bare cubic TaN(100), distorted, full inhibitor layer of (dimethylamino)trimethylsilane (bound by SiMe3(NMe2) → SiC5H14N* + ½ H2), grafting density 1.9 molecules/nm², 1.54 nm² simulation cell by r2SCAN+rVV10 (remark: its electronic state is in doubt) => work function 2.45 eV